{"formula": "HfTiMoNi", "sg": "P4mm", "case": "(110) surface, 6.7 Å film", "xc": "DFT (r2SCAN)", "surface energy [J/m2]": 2.2}
{"formula": "CaIrGa3", "sg": "I4mm, #107", "case": "(100)-oriented surface, 8.4 Å thick", "xc": "DFT (r2SCAN)", "surface energy [J/m2]": 1.0}
{"formula": "Ba2PtSi", "sg": "Amm2", "case": "(010) surface, 5.0 Å film", "xc": "DFT (r2SCAN)", "surface energy [J/m2]": 0.5}
{"formula": "Y3Au4Ga2", "sg": "C2/m", "case": "(010) surface, 6.8 Å film", "xc": "MACE-MPA-0 (machine-learned potential)", "surface energy [J/m2]": 1.1}
{"formula": "Au3Cu2", "sg": "Immm", "case": "(001) surface, 22.5 Å film", "xc": "SevenNet-0 (machine-learned potential)", "surface energy [J/m2]": 0.8, "experiment": "Cu0.4Au0.6 (alloy): mean surface energy 0.91 J/m² (1123 K)"}
{"formula": "YScPt2", "sg": "Fm-3m, #225", "case": "(110)-oriented surface, 7.1 Å thick", "xc": "DFT (PBEsol)", "surface energy [J/m2]": 1.2}
{"formula": "Ti3Ag", "sg": "P4/nmm, #129", "case": "(100)-oriented surface, 7.2 Å thick", "xc": "DFT (r2SCAN)", "remark": "doubtful: the cells may differ in a second way, such as a distortion that only some of them made, so their differences needn't come from the stated change", "surface energy [J/m2]": 1.9}
{"formula": "Rb2MnI6", "sg": "Fm-3m", "case": "(111) surface, 6.4 Å film", "xc": "PET-OMat-S (machine-learned potential)", "surface energy [J/m2]": 0.0}
{"formula": "PtSn4-type IrSn4", "case": "(010)-oriented surface, 11.5 Å thick", "xc": "r²SCAN+SOC", "remark": "doubtful: it includes the strain energy of another functional's geometry", "surface energy [J/m2]": 0.7}
{"formula": "Hf2PtSi2", "sg": "P4/mbm, #127", "case": "(100)-oriented surface, 9.5 Å thick", "xc": "hybrid DFT (HSE06)", "remark": "doubtful: it includes the strain energy of another functional's geometry", "surface energy [J/m2]": 2.0}
{"formula": "Zn4S3Te", "sg": "R3m", "case": "(11-20) surface, 5.9 Å film", "xc": "MACE-MPA-0 (machine-learned potential)", "surface energy [J/m2]": 0.3}
{"formula": "CdHgZn3Te5", "sg": "Cm", "case": "(010) surface, 6.6 Å film", "xc": "hybrid DFT (HSE06)", "surface energy [J/m2]": 0.2}